Calculated properties

Pd2Au4In3, (001) film, about 8 Å thick (on the ordered crystal's own axes), with Sn for the outermost In / r²SCAN / mean density of states in a window of roughly ±0.2 eV centred on E_F 0.349 states/eV per atom
ZrRu2SiGe (space group I4mm) / HISS / cell volume per atom 15.7 Å³/atom
orthorhombic platinum silicide / PBEsol / mean density of states in a window of roughly ±0.4 eV centred on E_F 0.245 states/eV per atom
CuPS (space group Pnma), (010) surface, t_film = 3.5 Å / r²SCAN / mean NN distance 2.113 angstrom / vertical distance between the film's topmost and bottommost nuclei 2.310 angstrom / shortest interatomic contact 2.040 angstrom
HfAg3 (space group P4/nmm), (100) surface, 4.8 Å film / SG4 / workfunction 3.87 eV
V5W4Ru (space group P4/mmm), (110) surface, 8.6 Å film / r2SCAN+D3(BJ)-ATM / workfunction 4.81 eV
RbSrCl3 (space group P4/mbm) / HSE06 / calculated VBM–CBM gap 6.26 eV
AlBAs2 (space group R3m), (11-20) surface, t_film = 7.3 Å / r²SCAN / calculated VBM–CBM gap 1.04 eV
IrSiTe (space group P21/c), (100) surface, t_film = 11.5 Å / r²SCAN / electron affinity 4.80 eV
ZrBrCl (space group P21/m) / mBEEF / harmonic mean of the directional hole effective masses 0.980 mₑ
LuPtP (space group P-6m2), (11-20) surface, t_film = 4.1 Å / r²SCAN / workfunction 4.11 eV
YCu2Ga2 (space group Fmmm) / r²SCAN / mean density of states in a window of roughly ±0.4 eV centred on E_F 0.435 states/eV per atom
SnAu, (110) thin film, ~15 Å thick / r²SCAN / workfunction 4.37 eV
PdAuAg4 (space group C2/m), (100) surface, t_film = 8.5 Å / EAM (force field) / surface energy 1.06 J/m²
SrAgAuSnS4 (space group C2) / BEEF-vdW / E_form -0.79 eV/atom
Mg2CrMn3S8 (space group R-3m), neutral Cr-on-Mg antisite defect, 28 atoms per supercell / HSE06 / mean density of states in a window of roughly ±0.4 eV centred on E_F 0.221 states/eV per atom / spin polarization near E_F 99.99 % / M_tot per cell 34 μ_B / max. atomic spin moment m_s 3.946 μ_B